Calculated properties

Hf2WTiSi4 (Pmm2) | PBEsol | formation energy: -0.40 eV/atom
Ga₂Al₂Te₃S₃ (No. 8) | rVV10 | formation energy: -0.61 eV/atom
Cd₂GeSiN₄ (No. 82) | optB88-vdW | formation energy: -0.50 eV/atom
Sc₄BiSb₃ (scandium bismuth antimonide) (No. 65) | r2SCAN | formation energy: -1.07 eV/atom
intermetallic Ta₂W₂Nb (No. 107) | r2SCAN | formation energy: -0.07 eV/atom
matlockite (PbFCl) | LDA+SOC (remark: doubtful: it includes the strain energy of another functional's geometry) | formation energy: -1.94 eV/atom; vs experiment: formation enthalpy = -534.7 kJ/mol, or -1.847 eV/atom (298 K)
intermetallic HfAgGa (No. 187) | HSE06 | formation energy: -0.26 eV/atom
intermetallic LaCoIn₅ (No. 123) | AM05 | formation energy: -0.32 eV/atom